First-principles data

## Sn5Te6 (#12)
MACE-MPA-0 (machine-learned potential) results
volume per atom: 33.3 Å³/atom

## FeSi, (110)-oriented film, ≈14 Å thick, Fe → Ru substitution at the outermost Fe sites
r²SCAN results
vacuum work function: 4.91 eV

## B3N2As (P3m1), neutral B vacancy (site 3 of 6), 48-atom cell
AM05 results
electronic density of states near the Fermi level (within about 0.4 eV): 0.056 states/eV per atom

## D019 Ni3Al, neutral aluminum on the nickel site, supercell size: 24 atoms
r²SCAN results
remark: doubtful
total magnetic moment per cell: 0.825 μ_B

## Zn4CdS3Se2 (#71)
r²SCAN results
ΔEf: -0.60 eV atom⁻¹

## RbMgBi (#129), antimony substitutional on bismuth, 1 of 8 replaced
r²SCAN results
substitution energy: -0.34 eV

## AsOF (#14), phosphorus substitutional on oxygen, 12.5% P substitution
rVV10 results
total magnetic moment per cell: 1 μ_B
maximum site-projected spin moment: 0.478 μ_B

## SrPtSn3 (#42)
PBEsol results
electronic density of states near the Fermi level (within about 0.4 eV): 0.336 states/eV per atom

## TaNbMoP3 (Amm2), (010) surface, 9.8 Å film
PBEsol results
remark: doubtful: the cells may differ in a second way, such as a distortion that only some of them made, so their differences needn't come from the stated change
surface formation energy: 2.67 J m-2

## BaAl4O7 (#15), zinc substitutional on aluminum (site 2 of 2), 1 of 8 replaced
EV93 results
total magnetic moment per cell: 0.998 μ_B
maximum site-projected spin moment: 0.188 μ_B

## Ti8AlC4 (C2/m)
r²SCAN+D3(BJ) results
electronic density of states near the Fermi level (within about 0.4 eV): 0.564 states/eV per atom

## TiNiSi4 (#12), neutral nickel on the silicon site (next to 1 Ni, 3 Si and 3 Ti), 36-atom host supercell, chemical potentials taken from the elemental phases
PET-OMat-S (machine-learned potential) results
formation energy: 0.30 eV

## CaAlSiH(11-20) slab (#156), film 8.2 angstroms in thickness
HSE06 results
IP: 4.44 eV

## CoAg3Zn4 (P4/mmm)
PBEsol results
C33: 142.8 GPa
C44: 65.24 GPa
isotropic Poisson ratio (VRH): 0.338
longitudinal sound velocity vl (polycrystalline): 4.446 km/s
transverse sound velocity vt of the polycrystalline aggregate: 2.201 km/s
θD from elastic constants: 303.9 K

## La8As5P (#82), antimony substitutional on arsenic (site 2 of 2), 20% Sb substitution
TM results
electronic density of states near the Fermi level (within about 0.4 eV): 0.801 states/eV per atom

## Mo2S2SeTe (#187), neutral tellurium on the sulfur site (site 1 of 2), 36-atom host supercell, chemical potentials taken from the elemental phases
r²SCAN+D3(BJ) results
formation energy: 1.08 eV